Compound & Functional & Remark & Result \\
\hline
NiGe(101) with a Mo(110) overlayer, coincidence cell 3 & r2SCAN+rVV10 & - & work of separation 4.09 J/m²; shortest distance across 2.44 Å; contact potential 0.101 eV \\
SrP(10-10) with an Au(110) overlayer & r2SCAN+rVV10 & this method failed a lab check: work of separation & work of separation 2.08 J/m² \\
R-3m B(11-20) on Pm-3m BaSnO3(110) & r2SCAN+rVV10 & - & work of separation 3.01 J/m²; shortest distance across 1.40 Å; interface dipole -0.227 eV \\
TiN(001) bonded to fluorite-structured CaF$_{2}$(111) & r2SCAN+rVV10 & this method failed a lab check: a work of adhesion's change between two substrates & work of separation 0.460 J/m²; work of adhesion (at most twice the metal's surface energy) 0.459 J/m²; contact angle 138 degrees \\
BaSi$_{2}$O$_{5}$(100) with a Ta(110) overlayer, coincidence cell 2 & r2SCAN+rVV10 & this method failed a lab check: work of separation & work of separation 0.459 J/m² \\
Pt(001) on HfO2(101) (tetragonal zirconia structure) & r2SCAN+rVV10 & this method failed a lab check: a work of adhesion's change between two substrates & work of separation 1.40 J/m²; work of adhesion (at most twice the metal's surface energy) 1.40 J/m²; contact angle 116 degrees \\
Ti(10-10) with a Pt(111) overlayer & r2SCAN+rVV10 & - & work of separation 6.32 J/m²; shortest distance across 2.40 Å; contact potential 1.85 eV \\
t-ZrO$_{2}$(100) with a GaSb(110) overlayer & r2SCAN+rVV10 & - & work of separation 0.787 J/m²; shortest distance across 1.82 Å; interface dipole 1.42 eV \\